tantalum(V) oxide (Ta2O5) (C2/m) was studied in RPBE//rev-vdW-DF2 (remark: not checked against measurements; has imaginary modes), where its harmonic enthalpy of formation at 298 K (from solid Ta and O2 gas at 1 bar) equals -2.668 eV/atom.
Within optB88-vdW//rev-vdW-DF2, Pt7 Zn12 (Pbam) (remark: not checked against measurements) is found to have a harmonic enthalpy of formation at 298 K of -0.484 eV/atom.
Within optB88-vdW//rev-vdW-DF2, Hf2 P1 (Pnnm) (remark: not checked against measurements) is found to have a harmonic enthalpy of formation at 298 K (from solid Hf and black phosphorus) of -0.992 eV/atom.
Within RPBE//rev-vdW-DF2, zinc-blende cuprous bromide (remark: not checked against measurements) is found to have a harmonic enthalpy of formation at 298 K (from solid Cu and Br2 gas at 1 bar) of -0.225 eV/atom.
Ir4 Si5 (P21/m) was studied in RPBE//rev-vdW-DF2, where its harmonic enthalpy of formation at 298 K equals -0.650 eV/atom.
hafnium(IV) iodide (HfI4) (C2/c) was studied in rev-vdW-DF2 (remark: not checked against measurements; has imaginary modes), where its harmonic enthalpy of formation at 298 K (from solid Hf and I2 gas at 1 bar) equals -1.198 eV/atom.
Within RPBE//rev-vdW-DF2, zirconium disilicide (ZrSi2) (Cmcm) is found to have a harmonic enthalpy of formation at 298 K of -0.635 eV/atom.
antifluorite dirhodium phosphide was studied in rev-vdW-DF2 (remark: not checked against measurements), where its harmonic enthalpy of formation at 298 K (from solid Rh and black phosphorus) equals -0.720 eV/atom.
Within rev-vdW-DF2, Al8 Mo3 (C2/m) is found to have a harmonic enthalpy of formation at 298 K of -0.314 eV/atom.
hafnium(IV) chloride (HfCl4) (P2/c) was studied in optB88-vdW//rev-vdW-DF2 (remark: not checked against measurements; has imaginary modes), where its harmonic enthalpy of formation at 298 K (from solid Hf and Cl2 gas at 1 bar) equals -2.062 eV/atom.
diiridium phosphide (Ir2P) (Fm-3m) was studied in optB88-vdW//rev-vdW-DF2 (remark: not checked against measurements), where its harmonic enthalpy of formation at 298 K (from solid Ir and black phosphorus) equals -0.322 eV/atom.
orthorhombic dinickel silicide was studied in RPBE//rev-vdW-DF2, where its harmonic enthalpy of formation at 298 K equals -0.519 eV/atom.
Within r2SCAN+rVV10//rev-vdW-DF2, NbBr5 (Pnma) (remark: not checked against measurements) is found to have a harmonic enthalpy of formation at 298 K (from solid Nb and Br2 gas at 1 bar) of -1.250 eV/atom.
niobium(IV) chloride (NbCl4) (C2/m) was studied in optB88-vdW//rev-vdW-DF2 (remark: not checked against measurements), where its harmonic enthalpy of formation at 298 K (from solid Nb and Cl2 gas at 1 bar) equals -1.539 eV/atom.
Within r2SCAN+rVV10//rev-vdW-DF2, zinc tetraphosphide (ZnP4) (P41212) (remark: not checked against measurements) is found to have a harmonic enthalpy of formation at 298 K (from solid Zn and black phosphorus) of -0.154 eV/atom.
CsCl-type ruthenium monoaluminide was studied in r2SCAN+rVV10//rev-vdW-DF2, where its harmonic enthalpy of formation at 298 K equals -0.696 eV/atom.